First-principles data

When CuNi (P-3m1) (2 + 2 superlattice) is calculated with PBEsol, the magnetic moment per atom is 0.18 μ_B/atom.
We ran r2SCAN on monoclinic CuAgAlFeS4 (#3) (SL with (m, n) = (2, 2)) (remark: not the ground state) and found that its magnetic moment per atom is 0.62 μ_B/atom.